Q: What does DFT (r2SCAN) give for orthorhombic ordered In0.8Ga0.2Sb (Imm2)?
A: The V/N is 34 Å³/atom.

Q: What does DFT-PBE give for the (010) surface of monoclinic TaVO5 (P21/m) (slab thickness = 5.6 Å)?
A: The VBM depth below vacuum is 6.9 eV.